{"formula": "rhombohedral Cd1 S3 Sn1", "sg": "R-3, No. 148", "xc": "rVV10", "lowest zone-center optical phonon frequency (negative if imaginary) [cm⁻¹]": 34.98}
{"formula": "HfTi2N2", "sg": "Immm", "case": "at 5 GPa", "xc": "DFT-PBEsol", "lowest zone-center optical phonon frequency (negative if imaginary) [cm⁻¹]": 162.2}